First-principles data

r2SCAN on HSE06 geometries gives a nearest-neighbor Fe_Ga–As_N pair in alpha-gallium(III) nitride (charge +1, spin 2, about C3v symmetry, nucleus: Ga with 4 N at 1.94 to 1.95 Å, 3.25 Å from the atom with the most spin, mean of 6 alike) (remark: may be spin-contaminated) a ⁶⁹Ga quadrupole coupling constant of -5.60 MHz and a site spin magnetisation (Voronoi-cell integration) of 0.011 electrons.
DFT-HSE06 gives a nearest-neighbor Li_Ga–Cl_O pair in beta-gallium(III) oxide (C2/m) (charge +1, spin 1, on the Ga site with 4 O at a mean 1.84 Å and the O site with 3 Ga at a mean 1.91 Å, about Cs symmetry, nucleus: Ga with 4 O at 1.82 to 1.89 Å, 1.89 Å from the atom with the most spin, mean of 2 alike) (remark: the sign means little, as η is near 1) a ⁶⁹Ga quadrupole coupling constant of -24.6 MHz and an asymmetry parameter of the electric-field-gradient (EFG) tensor of 0.91.
DD-PBE0 on HSE06 geometries gives F on C's site next to Ga on Si's site in 4H-SiC (P63mc) (4H polytype, charge +1, spin 1/2, on the hexagonal site of Si and the quasi-cubic site of C, about C1 symmetry, nucleus: Ga with 3 C at 1.94 to 1.95 Å, part of the defect, 3.44 Å from the atom with the most spin) (remark: this charge is never the stable one) a ⁶⁹Ga quadrupole coupling constant of 108 MHz and a site spin magnetisation (Voronoi-cell integration) of 0.061 electrons.
DD-PBE0 on HSE06 geometries gives a nearest-neighbor Li_Zn–Ga_Zn pair in IGZO (P2/m) (Ga and Zn ordered in rows, charge +1, spin 1/2, about C1 symmetry, nucleus: Ga with 5 O at 1.87 to 2.12 Å, 1.92 Å from the atom with the most spin) (remark: the sign means little, as η is near 1) a ⁶⁹Ga quadrupole coupling constant of 13.4 MHz.
r2SCAN on HSE06 geometries gives Al on Ti's site next to Ga on Ti's site in rutile TiO2 (P42/mnm) (charge -1, spin 1/2, about C1 symmetry, nucleus: Ga with 6 O at 1.94 to 2.06 Å, part of the defect, 2.06 Å from the atom with the most spin) (remark: this charge is never the stable one) a ⁶⁹Ga quadrupole coupling constant of -8.97 MHz and a site spin magnetisation (Voronoi-cell integration) of -0.007 electrons.